Crystal; Space group; Functional; Formation energy per atom [eV/atom]
Rb2LiSbF6; Fm-3m; HSE06 hybrid DFT; -2.66
CoPtNi2Si4; No. 107; DFT (PBEsol); -0.42